Calculated properties

compound; symmetry; case; method; remark; result
m-HfO2; -; nearest-neighbor F_O–Sr_Hf pair, charge 0, spin 1/2, on the O site with 3 Hf at a mean 2.08 Å, about C1 symmetry, nucleus: Hf with 7 O at 2.03 to 2.27 Å, 3.91 Å from the atom with the most spin; DD-PBE0 on HSE06 geometries; this charge is never the stable one; local spin population from Voronoi analysis 0.007 electrons
gaseous P(vinyl)2; -; name: divinylphosphorus; binary-encounter-Bethe (BEB) theory on G0W0 levels//ωB97X-D3(BJ); this method missed its lab check; total electron-impact ionization cross section at the peak 14.5 Å²
solid Pt(C9H5F5NO)2 (C9H5F5NO has SMILES [O-]C(=Cc1ccccn1)C(F)(F)C(F)(F)F); -; molecular crystal, space group P21/c, 2 formula units per primitive cell, hypothetical packing copied from the Pd analogue; rev-vdW-DF2; this method missed its lab check on differences between like compounds; zero-point energy contribution to the sublimation enthalpy -3.3 kJ/mol
Pca2₁ Hf0.5Zr0.5O2; -; film orientation (011), biaxial strain +1%, one Hf16Zr16O64 SQS, switching path: uniform, via tetragonal; PBEsol; "the same calculation in r2SCAN+rVV10 missed its lab check; real films switch at far lower fields"; "homogeneous-switching coercive field from the path's steepest slope, forward 13.8 MV/cm; homogeneous-switching coercive field from the path's steepest slope, backward 13.5 MV/cm"
one N2 molecule on free-standing monolayer h-BN with a triangular 16-atom hole (ten B and six N) whose 12 rim atoms are replaced by O; -; the relaxed defect's two sides differ, and one is called the upper, in its physisorption well on the way in from above; r2SCAN+rVV10; -; "largest sheet-atom displacement 0.04 Å; total spin moment Ms 0.00 μB"
α-Al2O3; R-3c, no. 167; nearest-neighbor C_O–Zn_Al pair, charge 0, spin 1/2, about C1 symmetry, nucleus: Al with 5 O at 1.80 to 2.03 Å and 1 C at 2.00 Å, 2.0 Å from the atom with the most spin; PBEsol on HSE06 geometries; this charge is never the stable one; local spin population from Voronoi analysis 0.025 electrons
bilayer of BiTeI (I-Bi-Te from the bottom) on BiTeI (Te-Bi-I from the bottom) midway between AbC AcB and AbC BaC stacking; -; bottom-up stacking notation, uppercase anions; r2SCAN+rVV10; not checked against measurements; "energy referenced to the AbC AcB stacking order 16.54 meV per unit cell; interlayer spacing d (between the facing atomic planes) 3.495 Å"
InGaZnO4 (R3m) with Sb on 11.1% of the Zn sites (1.4×10²¹ cm⁻³); -; crystal with Ga and Zn in separate layers, periodic array of neutral dopants, at the undoped r2SCAN lattice, site symmetry m, no spin-orbit coupling; HSE06 on r2SCAN geometries; "not checked against measurements; another form is close in energy, and other methods may prefer it"; "calculated mean energy of the in-gap dopant band (VBM = 0) 1.80 eV; calculated lowest energy of the dopant-induced band in the gap, referenced to the top of the valence band 1.48 eV; calculated upper edge of the in-gap impurity band relative to the VBM 1.88 eV; filling fraction of the dopant-induced band in the gap 100 %; weight of the in-gap impurity states on the Sb site 32 %; in-gap IB weight on the NN atoms of Sb 49 %"
hydroxylated (0001) surface of hexagonal La2O3 with 10.0 OH groups per nm²; -; "O atom (in C4H13N2OZr; bonded to H and Zr; accepting an H bond from O) of the adsorbed product of the step O-Zr(NMe2)3* + H2O → O-Zr(NMe2)2(OH)* + HNMe2 (earlier: Zr(NMe2)4 binds at O-H and loses NMe2 as HNMe2), adsorbate coverage of 0.83 per nm²"; r2SCAN ΔSCF on r2SCAN+rVV10 geometries; "its lab check passed, but had no case like this; one of several forms of this termination; the surface is metastable, as it has a lower form; the substrate's O line converged slowly; the product may have lower forms"; initial-state contribution to the O 1s core-level shift relative to the substrate peak 0.54 eV
near-interfacial V_O defect with one H atom added, a-La2O3 on a-SiO2; -; 6.0 Å into the a-SiO2 from interface 1; r2SCAN; "one site in one model; includes a wider rearrangement of the stack; not checked against measurements"; "hydrogen binding energy (positive when bound, relative to the free atom) for a charge-conserving reaction at q = +1 4.24 eV; hydrogen binding energy (positive when bound, relative to the free atom) for a charge-conserving reaction at q = -1 4.32 eV; binding energy Eb referenced to an isolated H atom, positive for a bound state, for the Fermi level at the conduction band minimum of amorphous La2O3 2.72 eV"
H3O⁺-mediated Si–O bond hydrolysis in Si(OSiH3)(OH)2–OSiH3 (SiO2 cluster model) in aqueous solution; -; microsolvated by 4 extra waters, 1 mol/L etchant, associative route; ωB97M-V/SMD//B3LYP-D4; "this method missed its lab check; probably too high, as the hydronium must stay beside the bond"; "gas-phase electronic contribution to the activation free energy at 25 °C -31.2 kJ/mol; continuum solvation correction ΔΔG_solv to the free-energy barrier at 25 °C 44.2 kJ/mol; ZPE correction to the activation free energy at 25 °C 5.3 kJ/mol; thermal enthalpy component of the free energy barrier at 25 °C -5.6 kJ/mol; -TΔS term in the Gibbs free energy barrier at 25 °C 68.5 kJ/mol"
bare RuO2(110); -; ordered monolayer of the phosphonic acid C18H39O3P (R-PO(OH)2 → RPO3H* + H*, R = octadecyl, H* on a surface anion), 2.55 molecules per nm², 1 per cell; rev-vdW-DF2; "this kind of calculation missed its lab check; r2SCAN+rVV10's magnetism here may be an artefact; such tilts were far too large; without spin, though the layer may be magnetic"; polar angle of the tail axis measured from the substrate normal 63 °